Task: estimate the r²SCAN+D3(BJ)-ATM result for BaBiBO₄ (barium bismuth oxyborate) [C2/m, monoclinic].
Answer: calculated band gap 3.45 eV

Q: What does LDA give for Al₂BrCuSe₃ [Cm, monoclinic]?
A: The formation energy is -0.83 eV per atom.

Q: What does PBEsol give for Sn2Ge3S2Te3 [Cm] (+0.5% uniaxial strain along [100])?
A: The energy relative to the unstrained cell is 0.084 meV/atom and the uniaxial stress, positive in tension is 0.211 GPa.

Q: What does r2SCAN give for intermetallic Y₂Ir₂Cd [Immm, orthorhombic]?
A: The calculated band gap is 0.00 eV.

Q: What does HISS give for TaPd2 [Immm] (-2.25% uniaxial strain along [001], other dimensions held)?
A: The lowest optical phonon at the zone centre (negative if imaginary) is 130.2 cm⁻¹.

Q: What does r2SCAN give for intermetallic Pt₆SnPb₅ [R32, rhombohedral] (under biaxial strain of -2.25% in the (0001) plane) (remark: without LO-TO splitting)?
A: The highest zone-center phonon frequency is 172 cm⁻¹.

Task: estimate the PBE0 result for Ca4Bi2O [I4/mmm].
Answer: calculated band gap 2.14 eV

Task: estimate the r2SCAN result for Ga2PSb [R3m] (+2.4% uniaxial strain along [0001]).
Answer: calculated band gap 0.00 eV

Q: What does EAM (force field) give for intermetallic Zr₂TiPt [P4/mmm, tetragonal]?
A: The volume is 19.9 Å³ per atom.

Q: What does PBEsol0 give for Ni₂GeO₄ (nickel germanate) [Fd3̄m, cubic]?
A: The lowest optical phonon at the zone centre (negative if imaginary) is 174.0 cm⁻¹.

Q: What does PBEsol+D3(BJ) give for Mg2ZnSTe2 [Imm2]?
A: The volume is 26.8 Å³ per atom.

Q: What does SCAN give for B₃N₂P [I4̄m2, tetragonal]?
A: The formation energy is -0.62 eV per atom.

Q: What does rVV10 give for W2MoS4Se2 [P-6m2]?
A: The volume is 20.0 Å³ per atom.

Q: What does DD-RSH-CAM give for GeBrI [C2/m]?
A: The calculated band gap is 3.02 eV.

Task: estimate the PET-OMAD-S (machine-learned potential) result for hafnium gallium silicide (Hf₂GaSi₃) [R3̄m, rhombohedral].
Answer: bulk modulus 127 GPa

Q: What does SCAN+rVV10 give for intermetallic Hf₂TiMnAl₃ [P6mm, hexagonal] (+2% axial strain in the [112̄0] direction) (remark: doubtful)?
A: The density of states within about 0.2 eV of the Fermi level is 0.501 states/eV per atom, the spin polarisation near the Fermi level is 39.88 %, the largest spin moment on one atom is 3.359 μB, the energy relative to the unstrained cell is 3.778 meV/atom and the uniaxial stress, positive in tension is 3.501 GPa.